Within DFT (LDA), the (110) surface of Cr3Si4 (I4/mmm) (6.4 Å film) is found to have a workfunction of 4.73 eV.
Within DFT-PBEsol, HfPdSi(001) surface (Pnma, No. 62) (7.5 Å thick film) is found to have a workfunction of 4.00 eV.